According to r2SCAN, VW₂Mo (F4̄3m) has a TCR at room temperature of 0.39 % per K, a resistivity ρ at T = 77 K of 0.45 μΩ cm, a 8 nm wire resistivity at room temperature along the best of three axes of 16 μΩ cm, an electronic mean free path λ at room temperature weighted by contribution to the current of 21 nm, a Drude scattering time τ at room temperature of 22 fs and an electronic part of the thermal conductivity at room temperature derived from the electrical resistivity via the W–F law of 170 W/(m K).

According to r2SCAN, Y₃Mg₃Pt₂Cu (P6̄2m) has a TCR at room temperature of 0.35 % per K, a resistivity ρ at T = 77 K of 6.8 μΩ cm, a 8 nm wire resistivity at room temperature along the best of three axes of 26 μΩ cm, an electronic mean free path λ at room temperature weighted by contribution to the current of 5.2 nm, a Drude scattering time τ at room temperature of 9.2 fs and an electronic part of the thermal conductivity at room temperature derived from the electrical resistivity via the W–F law of 20 W/(m K).

According to r2SCAN, YAg (Pm-3m) has a TCR at room temperature of 0.34 % per K, a resistivity ρ at T = 77 K of 3.9 μΩ cm, a 8 nm wire resistivity at room temperature along the best of three axes of 27 μΩ cm, an electronic mean free path λ at room temperature weighted by contribution to the current of 7.1 nm, a Drude scattering time τ at room temperature of 10 fs and an electronic part of the thermal conductivity at room temperature derived from the electrical resistivity via the W–F law of 40 W/(m K).

According to r2SCAN, orthorhombic ditungsten carbide has a TCR at room temperature of 0.38 % per K, a resistivity ρ at T = 77 K of 5.3 μΩ cm, a 8 nm wire resistivity at room temperature along the best of three axes of 37 μΩ cm, an electronic mean free path λ at room temperature weighted by contribution to the current of 3.6 nm, a Drude scattering time τ at room temperature of 5.9 fs and an electronic part of the thermal conductivity at room temperature derived from the electrical resistivity via the W–F law of 22 W/(m K).

At the r2SCAN level, Co2Al2Si (P-3m1) shows a TCR at room temperature of 0.40 % per K, a resistivity ρ at T = 77 K of 1.0 μΩ cm, a 8 nm wire resistivity at room temperature along the best of three axes of 20 μΩ cm, an electronic mean free path λ at room temperature weighted by contribution to the current of 9.3 nm, a Drude scattering time τ at room temperature of 16 fs and an electronic part of the thermal conductivity at room temperature derived from the electrical resistivity via the W–F law of 62 W/(m K).

At the r2SCAN level, Ba₂Ni₅Ge₄ (C2/m) shows a TCR at room temperature of 0.35 % per K, a resistivity ρ at T = 77 K of 14 μΩ cm, a 8 nm wire resistivity at room temperature along the best of three axes of 46 μΩ cm, an electronic mean free path λ at room temperature weighted by contribution to the current of 3.4 nm, a Drude scattering time τ at room temperature of 7.9 fs and an electronic part of the thermal conductivity at room temperature derived from the electrical resistivity via the W–F law of 11 W/(m K).

At the PBEsol+SOC level, TaFeP (Pnma) shows a TCR at room temperature of 0.40 % per K, a resistivity ρ at T = 77 K of 5.5 μΩ cm, a 8 nm wire resistivity at room temperature along the best of three axes of 81 μΩ cm, an electronic mean free path λ at room temperature weighted by contribution to the current of 7.9 nm, a Drude scattering time τ at room temperature of 31 fs and an electronic part of the thermal conductivity at room temperature derived from the electrical resistivity via the W–F law of 14 W/(m K).

At the PBEsol+SOC level, ZrTiSbP (P63mc) shows a TCR at room temperature of 0.39 % per K, a resistivity ρ at T = 77 K of 3.7 μΩ cm, a 8 nm wire resistivity at room temperature along the best of three axes of 69 μΩ cm, an electronic mean free path λ at room temperature weighted by contribution to the current of 14 nm, a Drude scattering time τ at room temperature of 33 fs and an electronic part of the thermal conductivity at room temperature derived from the electrical resistivity via the W–F law of 22 W/(m K).